Simulation summary

| Crystal | System | Theory | Remark | Ē_d − E$_{V}$ of the lowest Y d level in the CB [eV] | Bottom of the lowest Y d level in the conduction band, above the valence band edge [eV] | Maximum energy of the lowest Y d-derived band within the conduction band above E$_{VBM}$ [eV] | Occupation of the lowest conduction-band Y d level [%] | Y-projected weight of the lowest Y d state in the conduction band [%] |
|---|---|---|---|---|---|---|---|---|
| F-43m phase of GaAs with Y-for-Ga substitution at 6.25% of the Ga positions (doping level 1.4×10²¹ cm⁻³) | periodically doped with neutral impurities, r2SCAN cell parameters from before doping, excluding SOC | r²SCAN | not checked against measurements | 2.38 | 1.68 | 3.04 | 0.0 | 36 |